First-principles data

r2SCAN gives Cu2Cr3AsS8 (space group #166) (remark: metallic, and in good metals electrons carry most of the heat) a Pugh's ductility index (B/G) of 2.16, a longitudinal speed of sound of 6.01 km s⁻¹, a shear sound velocity of 3.22 km s⁻¹, a Debye-averaged speed of sound of 3.59 km s⁻¹, a θD of 413 K and a κL,min of 1.0 W/(m·K).
r2SCAN predicts that MgPd6P (space group R-3) has a V/N of 15 Å3/atom.
r2SCAN predicts that Sn5As4P (space group #139) has a shortest Sn–P bond length of 2.77 Å and a shortest Sn–As bond length of 2.84 Å.
r2SCAN gives La3Ni4Al2 (space group #12) a Vzz(Al) of 3.01 ×10²¹ V/m², an asymmetry parameter of the electric field gradient at Al of 0.33, an abs(CQ) for Al of 10.7 MHz and a highest zero-field quadrupole resonance frequency of the Al nuclei of 3.14 MHz.
r2SCAN predicts that La3RhPd2Sn3 (space group #189) has a ρλ product along the least favorable axis of 43.0 ×10⁻¹⁶ Ω m².
r2SCAN predicts that Pd9Ag2Sn (space group #123) has an optical absorption per unit volume of a small spherical particle in water between 400 and 700 nm of 20 μm²/μm³ and an optical absorption per unit volume of a small spherical particle in water between 700 and 1350 nm of 4.1 μm²/μm³.
r2SCAN gives ErMo2SbO9 (space group C2/c) a G of 31.4 GPa, a tensile modulus of 79.4 GPa, a negative ratio of transverse to axial strain of 0.26, a mass per unit volume of 5.22 g/cm3, a K of 54.1 GPa and an AU of 0.39.
r2SCAN gives Cu3Ta8S24 (space group Pm) an unscreened plasma frequency of 1.91 eV, a root mean square (RMS) electron velocity on the Fermi surface of 4.57 ×10⁵ m/s, an interconnect figure of merit ρλ of 65.4 ×10⁻¹⁶ Ω m², a ħω_p,min of 0.02 eV, a highest plasma frequency ωp in any direction of 3.27 eV and a resistivity scaling figure of merit ρλ for the best axis of 22.4 ×10⁻¹⁶ Ω m².
r2SCAN gives Hf2SnC (hafnium tin carbide) (space group #160) an orbital-resolved DOS at EF for Hf 5d (eV⁻¹ per Hf atom) of 0.47, an orbital-resolved DOS at EF for Sn 5s (eV⁻¹ per Sn atom) of 0.019, an orbital-resolved DOS at EF for Sn 5p (eV⁻¹ per Sn atom) of 0.20 and an orbital-resolved DOS at EF for C 2p (eV⁻¹ per C atom) of 0.050.
r2SCAN+rVV10 gives C14H10ClNO2 (space group #2) an electron effective mass me* (18° off the b-axis) of 4.2 m_e, an electron effective mass me* at 12° to [1−11] of 6.7 m_e and an electron effective mass at 12° from the normal to the bc plane of 18 m_e.
r2SCAN gives Au2ZnAl (space group P4mm) an E_f of -0.3 eV atom⁻¹.
r2SCAN predicts that HfAuGe2 (space group #129) has an average atomic basin volume of hafnium from Bader analysis of 14.3 Å³, an average atomic basin volume of gold from Bader analysis of 18.9 Å³ and an average atomic basin volume of germanium from Bader analysis of 19.1 Å³.
r2SCAN gives HfIr2Al3 (space group #26) an absorptive part ε2 of the interband dielectric function averaged from 800 to 2500 nm of 23.
r2SCAN gives BaNb2O6 (barium metaniobate) (space group #83) a VB1–VB2 splitting of 0.00 eV.
r2SCAN gives RbCdAlF6 (space group #74) a V/N of 15 Å3/atom.
r2SCAN+rVV10 gives Cs2PbYbCl6 (space group #225) an E_f of -2.2 eV atom⁻¹.